Computed values

an O vacancy near the interface of amorphous Al2O3 on amorphous In3GaZn2O8, 6.8 Å into the amorphous In3GaZn2O8 from interface 1, at a site bonded to 1 Ga + 1 In + 2 Zn | HISS (remark: one site in one model; one charge is only metastable; the glass itself may hold the carrier; includes a wider rearrangement of the stack; not converged with the cell's size; an unsure charge correction; a lower structure may be missing; the same calculation in HSE06 missed its lab check) | thermodynamic charge-state transition energy (+2/+1) measured from the valence band top of amorphous In3GaZn2O8: 3.20 eV